Calculated properties

Ti₆CO₂ [#58], (001) facet, 17.8 Å film | HISS (remark: doubtful: it includes the strain energy of another functional's geometry) | surface energy: 2.06 J m⁻²
ScHf₅C₆, (010) slab, about 10 Å thick ({110} on the underlying cubic axes), with Ta for the outermost Hf | PBEsol | density of states within about 0.2 eV of the Fermi energy: 0.528 states/eV per atom